Calculated properties

We ran LAK on r²SCAN geometries on an O atom (bonded to 3 Ga; 3.69 Å from the defect) at interstitial H (charge +1; as a hydroxyl; nearest metals Ga at 2.3 Å, In at 2.8 Å, Ga at 3.0 Å, Zn at 3.1 Å and Ga at 3.2 Å) in amorphous multicomponent oxide with In, Ga and Zn cations in a mole ratio of 1:4:1 (remark: such values missed their lab check; a learned potential made the glass; includes a lasting rearrangement of the glass) and found that its electric quadrupole coupling constant C_Q of the O-17 nucleus is 6.04 MHz.

When B diffusion along the Σ5 (001) twist grain boundary in bcc W is calculated with RPBE (remark: the same calculation in r2SCAN missed its lab check), the segregation energy referenced to the solute's lowest-energy site in bulk W (negative values favor segregation) is -4.06 eV.